Computed values

Calculations on the reaction Si-H* + BCl3 → Si-BCl2* + HCl (ligand exchange on a hydrogen-ended surface) on H-saturated Si(100)-(2×1) dimer surface, one H per dimer atom (in-plane supercell area 1.18 nm²) with transition-state theory on ωB97M-V//r²SCAN+rVV10 with a CCSD(T) cluster correction (remark: not checked against measurements) yield a log10 of the rate of crossing the barrier in s⁻¹ (from the gas at 1 Torr, per free site, 100 °C) of -17.2, a log10 of the rate of crossing the barrier in s⁻¹ (from the gas at 1 Torr, per free site, 200 °C) of -13.1, a log10 of the rate of crossing the barrier in s⁻¹ (from the gas at 1 Torr, per free site, 300 °C) of -10.4, a log10 of the rate of crossing the barrier in s⁻¹ (from the gas at 1 Torr, per free site, 400 °C) of -8.5, a log10 of the rate constant of crossing the barrier in s⁻¹ (from the adsorbed state, 100 °C) of -10.2 and a log10 of the rate constant of crossing the barrier in s⁻¹ (from the adsorbed state, 200 °C) of -5.4.